Computed values

- tetragonal TlInAl2Po4 (P4/nbm, no. 125): PBEsol total-energy difference E − E(ordered I422) 0.481 meV per atom
- tetragonal SrCaB4C4 (P4/nbm, no. 125): LDA (remark: doubtful: it includes the strain energy of another functional's geometry) total-energy difference E − E(ordered I422) -13.37 meV per atom